Ti17O47 in P2/m was studied in GGA-PBEsol, where its cell volume per atom equals 13.3 Å^3/atom.